Relaxed structures from a DFT study of these cases:
- the reaction Hf(CH3COO)3* + F* + CH3COOH(g) → Hf(CH3COO)4* + HF(g) at a top Hf atom (originally bonded to 6 F) on HfF4(100)
- the reaction Hf(CH3COO)4* → Hf vacancy + Hf(CH3COO)4(g) at a top Hf atom (originally bonded to 6 F) on HfF4(100)
- the reaction Hf* + 4 F* → Hf vacancy + HfF4(g) at a top Hf atom (originally bonded to 6 F) on HfF4(100)
- the reaction Hf* + 4 F* + 4 CH3COOH(g) → Hf vacancy + Hf(CH3COO)4(g) + 4 HF(g) at a top Hf atom (originally bonded to 6 F) on HfF4(100)
- the etch reaction HfF4(s) + 4 CH3COOH(g) → Hf(CH3COO)4(g) + 4 HF(g) of bulk HfF4 (C2/c)
- a top Hf atom (originally bonded to 6 F) carrying 3 CH3COO (the surface has 3 F fewer) on HfF4(100)
- a top Hf atom (originally bonded to 6 F) carrying 4 CH3COO (the surface has 4 F fewer) on HfF4(100)

They can include metastable forms and reference structures, such as a clean host or a free molecule. Learned potentials proposed many of the starting structures, and made any amorphous part.

A slab (C8F124H12Hf32O8), relaxed in r2SCAN+rVV10 with the first 54 atoms held:
184
Lattice="12.5099 0 0 -3.1301 12.1119 0 0 0 32.5" pbc="T T F"
F 6.862 3.337 6
F -0.847 4.198 6.009
F -0.958 9.393 6
F 3.844 10.254 6.009
F 12.185 1.041 6.611
F 3.534 3.062 6.595
F 4.365 7.097 6.611
F 8.224 9.118 6.595
F 9.27 5.714 6.898
F 1.45 11.769 6.898
F 7.005 0.626 7.086
F -0.815 6.682 7.086
F 9.272 3.13 7.294
F 1.452 9.186 7.294
Hf 7.364 2.529 7.61
Hf 10.753 4.718 7.566
Hf -0.456 8.585 7.61
Hf 2.933 10.774 7.566
F 1.586 2.205 8.095
F 6.276 8.261 8.095
F 4.196 5.037 8.199
F 8.885 11.093 8.199
F 5.468 2.561 8.308
F 10.158 8.617 8.308
F 11.482 2.902 8.389
F 3.661 8.958 8.389
Hf -0.117 1.059 8.47
Hf 3.429 3.119 8.461
Hf 4.573 7.115 8.47
Hf 8.118 9.175 8.461
F 7.421 4.031 8.985
F -0.319 5.206 9.028
F -0.399 10.087 8.985
F 4.371 11.262 9.028
F 1.973 4.347 9.243
F 6.662 10.404 9.243
F 10.512 0.708 9.254
F 3.602 1.217 9.28
F 8.157 1.512 9.276
F 6.129 6.044 9.302
F 2.691 6.764 9.254
F 8.292 7.274 9.28
F 0.337 7.568 9.277
F -1.691 12.1 9.302
F 9.638 5.04 9.384
F 1.818 11.096 9.384
F 0.243 1.979 10.409
F 4.248 3.604 10.396
Hf 7.881 5.522 10.368
Hf 1.084 5.927 10.354
F 4.932 8.034 10.41
F 8.938 9.661 10.396
Hf 0.06 11.578 10.368
Hf 5.774 11.983 10.354
F 7.159 0.315 11.422
F 8.665 3.906 11.442
F 0.61 4.195 11.441
F 6.291 4.594 11.414
F 2.774 5.398 11.414
F -0.649 6.35 11.442
F -1.529 10.65 11.414
F 7.469 11.46 11.417
F 4.665 0.394 11.495
F 2.288 0.92 11.521
F 9.431 1.52 11.506
F 9.356 6.436 11.522
F 6.979 6.977 11.514
F 1.63 7.566 11.519
F 0.835 9.958 11.452
F 5.296 10.262 11.452
Hf 0.915 2.273 12.345
Hf 4.386 4.427 12.307
F 4.691 6.445 12.33
Hf 5.608 8.327 12.335
F 7.477 9.135 12.349
Hf 9.082 10.479 12.31
F 0.011 0.384 12.35
F 2.786 3.079 12.363
F 5.166 2.567 12.74
F 11.421 2.556 12.726
F 3.607 8.622 12.725
F 9.861 8.623 12.75
F 2.508 10.801 13.038
Hf 5.95 0.705 13.111
F 7.545 2.068 13.125
Hf 9.418 2.883 13.102
F 10.372 4.744 13.055
Hf 10.657 6.763 13.146
F -0.262 8.111 13.087
Hf 1.606 8.922 13.106
F 0.894 3.657 13.915
F 5.671 4.768 13.926
F 5.604 9.674 13.931
F -2.121 10.813 13.933
F 4.016 0.498 13.984
F 9.719 0.984 13.985
F 1.617 1.224 14.047
F 8.077 4.233 13.965
F 3.173 4.908 13.958
F 8.763 6.572 14.03
F 6.307 7.261 14.014
F 0.262 10.212 14.029
F 7.872 10.949 13.96
F 4.442 11.826 13.964
F -0.231 5.811 14.054
F 1.918 7.053 14.066
F 10.123 3.216 15.028
F 2.389 9.295 15.023
F 6.057 1.416 15.055
Hf 1.488 5.264 15.119
Hf 7.128 5.686 15.112
F -1.689 7.551 15.091
Hf 6.142 11.355 15.055
Hf -0.671 11.73 15.114
F 2.291 3.534 15.977
F 6.728 3.855 16.111
F 6.976 9.739 16.071
F 8.303 0.775 16.159
F -0.12 4.399 16.205
F 8.869 5.176 16.237
F 5.374 6.008 16.211
F -1.071 9.932 16.229
F 4.551 10.436 16.184
F 1.124 11.215 16.166
F -2.4 12.074 16.19
F 10.624 0.002 16.337
F 0.639 6.843 16.272
F 7.626 7.261 16.282
F 2.899 1.096 16.449
F 2.957 5.784 16.479
Hf 10.451 4.068 16.948
Hf 2.673 10.096 16.919
Hf 6.856 1.987 16.954
F 4.833 2.461 17.021
Hf -0.869 8.033 17.015
F 3.368 8.147 17.01
F 11.319 2.259 17.073
F 6.181 0.031 17.348
F 8.712 2.914 17.321
F -1.568 6.079 17.293
F 9.645 8.344 17.311
F 0.967 9.052 17.413
F 5.715 8.121 17.59
Hf 2.911 2.741 17.791
Hf 7.649 8.796 17.766
F 8.759 10.521 17.827
Hf 12.067 0.461 17.915
F 1.038 1.947 17.911
Hf 4.354 6.585 18.023
O 6.388 5.776 18.492
O 4.214 4.281 18.622
O 1.678 4.227 18.685
F 6.734 2.166 18.844
F 10.535 4.067 18.847
O 2.368 6.353 18.867
F -0.822 8.026 18.907
O 3.194 10.001 18.868
F 10.537 0.674 19.025
O 7.966 7.222 19.079
F 3.356 1.592 19.232
C 1.603 5.404 19.178
C 7.397 6.087 19.174
F 6.814 9.717 19.221
F -2.452 12.059 19.369
O 4.225 8.136 19.538
C 3.884 9.317 19.718
H 7.845 4.091 19.787
H -0.433 5.394 19.783
C 4.457 4.551 19.88
C 7.947 5.11 20.156
C 0.543 5.638 20.201
O 4.558 5.754 20.16
H 8.98 5.334 20.403
H 5.296 2.721 20.53
H 0.559 6.663 20.554
H 4.981 10.812 20.688
C 4.618 3.489 20.9
H 0.709 4.938 21.024
C 4.273 10.028 20.965
H 3.662 2.997 21.086
H 7.337 5.202 21.06
H 3.397 10.51 21.4
H 4.743 9.347 21.666
H 4.984 3.939 21.819

A slab (C8F124H12Hf32O8), relaxed in r2SCAN+rVV10 with the first 54 atoms held:
184
Lattice="12.5099 0 0 -3.1301 12.1119 0 0 0 32.5" pbc="T T F"
F 6.862 3.337 6
F -0.847 4.198 6.009
F -0.958 9.393 6
F 3.844 10.254 6.009
F 12.185 1.041 6.611
F 3.534 3.062 6.595
F 4.365 7.097 6.611
F 8.224 9.118 6.595
F 9.27 5.714 6.898
F 1.45 11.769 6.898
F 7.005 0.626 7.086
F -0.815 6.682 7.086
F 9.272 3.13 7.294
F 1.452 9.186 7.294
Hf 7.364 2.529 7.61
Hf 10.753 4.718 7.566
Hf -0.456 8.585 7.61
Hf 2.933 10.774 7.566
F 1.586 2.205 8.095
F 6.276 8.261 8.095
F 4.196 5.037 8.199
F 8.885 11.093 8.199
F 5.468 2.561 8.308
F 10.158 8.617 8.308
F 11.482 2.902 8.389
F 3.661 8.958 8.389
Hf -0.117 1.059 8.47
Hf 3.429 3.119 8.461
Hf 4.573 7.115 8.47
Hf 8.118 9.175 8.461
F 7.421 4.031 8.985
F -0.319 5.206 9.028
F -0.399 10.087 8.985
F 4.371 11.262 9.028
F 1.973 4.347 9.243
F 6.662 10.404 9.243
F 10.512 0.708 9.254
F 3.602 1.217 9.28
F 8.157 1.512 9.276
F 6.129 6.044 9.302
F 2.691 6.764 9.254
F 8.292 7.274 9.28
F 0.337 7.568 9.277
F -1.691 12.1 9.302
F 9.638 5.04 9.384
F 1.818 11.096 9.384
F 0.243 1.979 10.409
F 4.248 3.604 10.396
Hf 7.881 5.522 10.368
Hf 1.084 5.927 10.354
F 4.932 8.034 10.41
F 8.938 9.661 10.396
Hf 0.06 11.578 10.368
Hf 5.774 11.983 10.354
F 7.151 0.323 11.4
F 8.648 3.901 11.449
F 6.286 4.605 11.419
F 2.768 5.402 11.423
F -0.65 6.363 11.437
F -1.531 10.634 11.411
F 7.458 11.453 11.431
F 4.673 0.394 11.491
F 2.282 0.898 11.526
F 9.428 1.512 11.525
F 0.601 4.202 11.457
F 9.35 6.445 11.521
F 6.976 6.988 11.495
F 1.63 7.59 11.49
F 0.851 9.978 11.465
F 5.289 10.263 11.464
F -0.003 0.381 12.333
Hf 0.91 2.272 12.34
F 2.777 3.064 12.315
Hf 4.377 4.423 12.313
F 4.68 6.444 12.341
Hf 5.609 8.321 12.325
Hf 9.091 10.479 12.313
F 7.476 9.145 12.352
F 5.167 2.57 12.75
F 11.419 2.554 12.737
F 3.617 8.632 12.747
F 9.848 8.624 12.767
F 10.362 4.741 13.014
Hf 5.961 0.707 13.098
F 7.547 2.073 13.126
Hf 9.419 2.894 13.11
Hf 10.657 6.764 13.144
F -0.276 8.127 13.09
Hf 1.605 8.91 13.114
F 2.522 10.805 13.094
F 4.027 0.531 13.95
F 5.674 4.769 13.929
F -2.114 10.834 13.937
F 4.519 11.821 13.865
F 9.741 1.013 14.034
F 1.601 1.21 14.016
F 0.9 3.611 13.952
F 8.082 4.214 14.013
F 3.157 4.805 13.966
F -0.262 5.792 14.043
F 8.781 6.539 14.043
F 1.882 7.011 13.967
F 6.343 7.252 13.971
F 5.64 9.639 13.961
F 0.272 10.242 14.008
F 7.875 10.944 13.997
F 10.15 3.276 15.038
Hf 6.119 11.339 15.02
F 6.099 1.333 15.066
Hf 1.471 5.249 15.128
Hf 7.111 5.698 15.12
F -1.711 7.571 15.094
F 2.308 9.236 15.06
Hf -0.612 11.77 15.096
F 6.699 3.825 16.147
F 4.502 10.421 16.083
F 8.33 0.716 16.171
F -0.219 4.471 16.206
F 2.954 6.048 16.175
F 5.422 6.115 16.166
F 0.573 6.87 16.23
F 7.618 7.347 16.233
F 6.952 9.861 16.23
F -1.04 9.967 16.212
F 1.148 11.263 16.181
F -2.361 12.066 16.204
F 10.636 0.09 16.34
F 2.865 1.246 16.29
F 2.109 3.648 16.279
F 8.793 5.221 16.315
Hf 10.408 4.159 16.947
Hf 6.899 1.946 16.988
Hf -0.882 8.078 17
F 3.436 8.184 17.03
Hf 2.678 10.073 16.952
F 11.346 2.318 17.093
F 4.927 2.234 17.192
F 8.772 2.891 17.264
F 10.864 6.154 17.336
F 9.617 8.465 17.288
F 0.958 9.056 17.431
F 3.142 12.071 17.408
F 4.126 4.451 17.57
Hf 12.027 0.54 17.738
F 5.738 8.077 17.735
Hf 7.635 8.77 17.833
Hf 3.052 2.666 17.998
Hf 4.263 6.445 17.971
F 8.82 10.648 18.022
F 1.072 1.695 18.179
O 6.293 5.691 18.566
O 2.211 6.231 18.59
F 3.32 0.96 18.85
F 10.529 4.076 18.842
F 6.961 2.081 18.878
O 1.754 4.069 18.944
F -0.893 8.124 18.897
O 3.183 9.908 18.911
O 7.949 7.12 19.011
C 1.577 5.304 19.171
C 7.335 6.006 19.181
F 6.904 9.691 19.344
F 11.193 0.712 19.422
O 4.054 7.945 19.575
O 4.091 3.177 19.778
H -0.449 5.429 19.788
C 3.76 9.137 19.773
H 7.715 4.033 19.905
O 4.245 5.42 19.968
C 7.908 5.067 20.188
C 0.54 5.671 20.181
H 8.968 5.245 20.338
C 4.358 4.247 20.406
H 0.584 6.728 20.421
H 5.036 10.327 20.918
H 0.682 5.051 21.067
H 7.383 5.264 21.128
C 4.104 9.776 21.075
H 3.335 10.49 21.364
H 5.667 3.376 21.83
C 4.817 4.059 21.823
H 4.267 9.023 21.841
H 5.076 5.008 22.286
H 4.019 3.573 22.388

A slab (C8F124H12Hf32O8), relaxed in r2SCAN+rVV10 with the first 54 atoms held:
184
Lattice="12.5099 0 0 -3.1301 12.1119 0 0 0 32.5" pbc="T T F"
F 6.862 3.337 6
F -0.847 4.198 6.009
F -0.958 9.393 6
F 3.844 10.254 6.009
F 12.185 1.041 6.611
F 3.534 3.062 6.595
F 4.365 7.097 6.611
F 8.224 9.118 6.595
F 9.27 5.714 6.898
F 1.45 11.769 6.898
F 7.005 0.626 7.086
F -0.815 6.682 7.086
F 9.272 3.13 7.294
F 1.452 9.186 7.294
Hf 7.364 2.529 7.61
Hf 10.753 4.718 7.566
Hf -0.456 8.585 7.61
Hf 2.933 10.774 7.566
F 1.586 2.205 8.095
F 6.276 8.261 8.095
F 4.196 5.037 8.199
F 8.885 11.093 8.199
F 5.468 2.561 8.308
F 10.158 8.617 8.308
F 11.482 2.902 8.389
F 3.661 8.958 8.389
Hf -0.117 1.059 8.47
Hf 3.429 3.119 8.461
Hf 4.573 7.115 8.47
Hf 8.118 9.175 8.461
F 7.421 4.031 8.985
F -0.319 5.206 9.028
F -0.399 10.087 8.985
F 4.371 11.262 9.028
F 1.973 4.347 9.243
F 6.662 10.404 9.243
F 10.512 0.708 9.254
F 3.602 1.217 9.28
F 8.157 1.512 9.276
F 6.129 6.044 9.302
F 2.691 6.764 9.254
F 8.292 7.274 9.28
F 0.337 7.568 9.277
F -1.691 12.1 9.302
F 9.638 5.04 9.384
F 1.818 11.096 9.384
F 0.243 1.979 10.409
F 4.248 3.604 10.396
Hf 7.881 5.522 10.368
Hf 1.084 5.927 10.354
F 4.932 8.034 10.41
F 8.938 9.661 10.396
Hf 0.06 11.578 10.368
Hf 5.774 11.983 10.354
F 7.156 0.323 11.408
F 8.648 3.901 11.445
F 6.283 4.604 11.434
F 2.779 5.41 11.42
F -0.657 6.347 11.438
F 5.287 10.26 11.445
F -1.53 10.636 11.388
F 7.46 11.456 11.43
F 4.678 0.391 11.497
F 2.286 0.911 11.511
F 9.43 1.515 11.521
F 0.615 4.205 11.459
F 9.344 6.443 11.526
F 6.976 6.982 11.509
F 1.623 7.589 11.49
F 0.847 9.987 11.485
F 0 0.387 12.336
Hf 0.913 2.269 12.34
F 2.779 3.074 12.33
Hf 4.373 4.422 12.316
Hf 5.61 8.328 12.33
F 7.476 9.145 12.346
Hf 9.096 10.481 12.303
F 4.693 6.441 12.362
F 11.421 2.576 12.72
F 3.612 8.617 12.724
F 9.837 8.619 12.747
F 5.168 2.569 12.765
F 10.336 4.749 13.037
Hf 5.967 0.698 13.109
F 7.554 2.07 13.137
Hf 9.42 2.89 13.109
Hf 10.646 6.772 13.14
F -0.282 8.125 13.061
Hf 1.61 8.907 13.118
F 2.54 10.795 13.099
F 5.625 9.68 13.917
F -2.053 10.811 13.881
F 4.531 11.848 13.893
F 4.034 0.49 13.954
F 9.794 1 14.009
F 1.639 1.219 13.987
F 0.892 3.612 13.957
F 8.044 4.223 13.983
F 3.141 4.839 13.976
F 5.64 4.766 13.969
F -0.285 5.786 14.044
F 1.856 7.016 13.976
F 6.337 7.261 14.013
F 7.92 10.943 13.987
F 8.765 6.551 14.074
F 0.315 10.183 14.09
F 10.094 3.251 15.041
Hf 6.175 11.364 15.032
F 6.092 1.342 15.077
Hf 1.437 5.248 15.121
Hf 7.102 5.668 15.113
F -1.722 7.628 15.066
F 2.431 9.209 15.055
Hf -0.633 11.762 15.109
F 6.972 9.68 16.026
F -2.449 12.101 16.04
F 8.374 0.79 16.134
F 4.572 10.487 16.1
F 6.672 3.834 16.177
F -0.22 4.436 16.215
F 5.437 6.143 16.245
F 2.905 6.151 16.206
F 0.524 6.836 16.207
F -1.027 10.006 16.24
F 1.196 11.259 16.189
F 2.865 1.23 16.293
F 2.153 3.716 16.273
F 8.784 5.172 16.295
F 7.616 7.294 16.33
F 7.517 12.044 16.435
Hf 2.725 10.086 16.913
Hf 6.904 1.936 16.992
Hf 10.419 4.09 16.983
Hf -0.9 8.091 16.98
F 3.804 8.269 17.035
F 11.273 2.261 17.136
F 4.918 2.21 17.18
F 8.729 2.913 17.336
F 10.82 6.175 17.269
F 9.609 8.607 17.268
F 1.034 8.968 17.304
F 3.194 12.06 17.423
F 4.138 4.444 17.558
Hf 7.578 8.772 17.737
Hf 12.18 0.424 17.865
F 1.052 1.934 17.965
Hf 3.034 2.623 17.985
Hf 4.07 6.409 17.972
F 8.291 10.541 18.271
O 6.188 6.79 18.506
O 2.096 6.161 18.621
F 5.992 9.458 18.566
F -2.012 11.558 18.623
F 3.295 0.978 18.89
F 6.892 2.108 18.883
F 10.498 4.179 18.879
F -0.854 8.113 18.872
O 3.011 9.869 18.903
O 1.798 4.008 19.078
C 7.217 6.516 19.21
C 1.518 5.216 19.258
O 8.126 7.404 19.266
F 11.216 0.861 19.443
H 6.847 4.418 19.44
O 3.891 7.916 19.564
O 4.146 3.163 19.764
C 3.588 9.107 19.765
H 8.487 4.978 19.888
C 7.424 5.22 19.893
O 4.353 5.404 19.897
H -0.192 6.327 19.873
C 0.489 5.577 20.271
C 4.407 4.229 20.375
H -0.049 4.695 20.604
H 7.113 5.331 20.935
H 4.695 10.475 20.9
H 1.012 6.043 21.112
C 3.899 9.747 21.074
H 3.033 10.304 21.428
C 4.806 4.081 21.815
H 4.224 9.011 21.803
H 5.622 3.361 21.884
H 5.085 5.033 22.258
H 3.963 3.653 22.36

A slab (C8F124H12Hf32O8), relaxed in r2SCAN+rVV10 with the first 54 atoms held:
184
Lattice="12.5099 0 0 -3.1301 12.1119 0 0 0 32.5" pbc="T T F"
F 6.862 3.337 6
F -0.847 4.198 6.009
F -0.958 9.393 6
F 3.844 10.254 6.009
F 12.185 1.041 6.611
F 3.534 3.062 6.595
F 4.365 7.097 6.611
F 8.224 9.118 6.595
F 9.27 5.714 6.898
F 1.45 11.769 6.898
F 7.005 0.626 7.086
F -0.815 6.682 7.086
F 9.272 3.13 7.294
F 1.452 9.186 7.294
Hf 7.364 2.529 7.61
Hf 10.753 4.718 7.566
Hf -0.456 8.585 7.61
Hf 2.933 10.774 7.566
F 1.586 2.205 8.095
F 6.276 8.261 8.095
F 4.196 5.037 8.199
F 8.885 11.093 8.199
F 5.468 2.561 8.308
F 10.158 8.617 8.308
F 11.482 2.902 8.389
F 3.661 8.958 8.389
Hf -0.117 1.059 8.47
Hf 3.429 3.119 8.461
Hf 4.573 7.115 8.47
Hf 8.118 9.175 8.461
F 7.421 4.031 8.985
F -0.319 5.206 9.028
F -0.399 10.087 8.985
F 4.371 11.262 9.028
F 1.973 4.347 9.243
F 6.662 10.404 9.243
F 10.512 0.708 9.254
F 3.602 1.217 9.28
F 8.157 1.512 9.276
F 6.129 6.044 9.302
F 2.691 6.764 9.254
F 8.292 7.274 9.28
F 0.337 7.568 9.277
F -1.691 12.1 9.302
F 9.638 5.04 9.384
F 1.818 11.096 9.384
F 0.243 1.979 10.409
F 4.248 3.604 10.396
Hf 7.881 5.522 10.368
Hf 1.084 5.927 10.354
F 4.932 8.034 10.41
F 8.938 9.661 10.396
Hf 0.06 11.578 10.368
Hf 5.774 11.983 10.354
F 7.165 0.314 11.425
F 8.65 3.896 11.441
F 6.288 4.607 11.436
F 2.781 5.41 11.412
F -0.654 6.353 11.442
F -1.532 10.635 11.396
F 7.46 11.454 11.426
F 4.675 0.399 11.497
F 2.283 0.904 11.516
F 9.438 1.514 11.517
F 0.611 4.206 11.457
F 9.349 6.438 11.524
F 6.978 6.987 11.504
F 1.622 7.586 11.494
F 0.841 9.976 11.466
F 5.292 10.257 11.452
F 0 0.385 12.332
Hf 0.913 2.271 12.34
F 2.782 3.067 12.315
Hf 4.374 4.421 12.309
Hf 5.608 8.326 12.332
Hf 9.093 10.481 12.308
F 4.694 6.441 12.359
F 7.473 9.147 12.36
F 11.421 2.56 12.73
F 3.611 8.619 12.73
F 5.176 2.576 12.761
F 9.837 8.615 12.755
F 10.349 4.741 13.03
Hf 5.957 0.702 13.12
F 7.559 2.05 13.136
Hf 9.422 2.882 13.1
Hf 10.653 6.766 13.144
F -0.283 8.131 13.078
Hf 1.603 8.918 13.111
F 2.532 10.801 13.057
F 0.898 3.62 13.949
F 3.14 4.829 13.946
F 5.612 9.673 13.936
F -2.085 10.818 13.9
F 4.035 0.511 13.968
F 9.756 0.986 14.022
F 1.628 1.221 13.994
F 8.041 4.207 13.967
F 5.633 4.772 13.974
F 1.866 7.036 13.986
F 6.348 7.257 14.008
F 7.895 10.96 13.981
F 4.48 11.823 13.959
F -0.276 5.8 14.06
F 8.771 6.531 14.052
F 0.298 10.223 14.05
F 10.11 3.24 15.023
F 2.397 9.272 15.041
Hf 6.155 11.347 15.047
F 6.088 1.376 15.084
Hf 1.471 5.253 15.128
Hf 7.112 5.654 15.102
F -1.729 7.619 15.086
Hf -0.647 11.773 15.118
F 7.034 9.686 16.015
F -2.453 12.106 16.08
F 8.363 0.764 16.17
F 6.673 3.843 16.17
F -0.2 4.454 16.216
F 2.983 6.073 16.155
F 0.571 6.859 16.224
F -1.033 9.99 16.21
F 4.6 10.423 16.184
F 1.164 11.273 16.193
F 2.852 1.234 16.31
F 2.15 3.679 16.264
F 8.808 5.143 16.258
F 5.489 6.209 16.263
F 7.717 7.266 16.284
F 7.512 12.023 16.461
Hf 2.693 10.098 16.926
Hf 6.898 1.953 17.006
Hf 10.438 4.084 16.955
Hf -0.87 8.085 16.983
F 3.481 8.202 17.038
F 11.296 2.251 17.073
F 4.913 2.231 17.219
F 8.744 2.911 17.327
F 10.815 6.175 17.257
F 9.636 8.666 17.307
F 0.977 9.033 17.369
F 3.175 12.072 17.41
F 4.133 4.476 17.586
Hf 7.642 8.709 17.691
Hf 12.114 0.426 17.88
Hf 3.016 2.659 18.003
Hf 4.186 6.45 17.991
F 5.736 8.337 17.953
F 1.028 1.86 18.054
O 2.15 6.231 18.542
F 7.836 10.504 18.461
F -2.252 11.325 18.611
O 6.263 5.867 18.669
F 10.578 4.135 18.849
F 3.252 0.991 18.897
F 6.924 2.093 18.898
F -0.869 8.051 18.875
O 3.04 9.912 18.917
O 1.756 4.082 18.993
C 1.558 5.31 19.191
O 7.893 7.31 19.15
C 7.307 6.158 19.278
F 11.154 0.909 19.442
O 3.878 7.947 19.62
O 4.093 3.194 19.78
H -0.446 5.591 19.798
C 3.414 9.081 19.83
H 7.637 4.166 19.964
O 4.177 5.438 19.97
C 7.943 5.182 20.205
H 9.026 5.28 20.19
C 0.554 5.699 20.223
C 4.35 4.263 20.399
H 0.691 6.732 20.529
H 0.62 5.011 21.064
H 7.598 5.425 21.214
C 3.258 9.574 21.231
H 3.754 10.541 21.332
H 2.196 9.748 21.416
H 5.714 3.403 21.781
C 4.873 4.096 21.798
H 3.652 8.855 21.943
H 5.159 5.05 22.233
H 4.094 3.632 22.405
